Task: estimate the PBE+D3(BJ) result for GaTeCl in Pnnm (remark: doubtful).
Answer: electron effective mass 0.26 m₀

Task: estimate the r2SCAN+D3(BJ) result for a 2D sheet of HfSn2S5Se in Cm, No. 8 (2 layers).
Answer: electron effective mass 1.05 m₀